Task: estimate the LAK with a full core hole on r²SCAN geometries result for the mean spectrum of 8 random O atoms in a-InGaZnO4 (cooling rate 3 K/ps) (defect-free, quenched sample 4, 1 eV broadening, energy scale calibrated to ZnO's measured peak) (remark: not checked against measurements; a learned potential made the glass).
Answer: absorption cross-section at the only O K-edge peak 0.97 Mb